First-principles data

1. hydroxylated monoclinic HfO2(-111), with 2.3 terminal OH and 2.3 bridging OH per nm², Ta atom (bonded to 5 Cl, and to O of the surface) of intact adsorbed TaCl5, coverage 0.76 per nm²: r2SCAN ΔSCF on r2SCAN+rVV10 geometries (remark: not checked against measurements; a bond of the surface opens; less sure for a transition metal in a compound) initial-state contribution to the tantalum 4f7/2 chemical shift from tantalum with 5 bonded chlorine neighbours in TaCl₅ vapour -0.64 eV
2. pristine p(2×2)-reconstructed Si(100) with buckled dimers, Ta atom (bonded to 5 N) of intact adsorbed Ta(NMe2)5, coverage 0.85 per nm²: r2SCAN ΔSCF on r2SCAN+rVV10 geometries (remark: not checked against measurements; partly dissociated, with a bond stretched by over 18%; at best metastable, as a reacted form is lower; less sure for a transition metal in a compound) initial-state part of the Ta 4f7/2 shift (relative to Ta bonded to 5 N in gaseous Ta(NMe2)5) 3.74 eV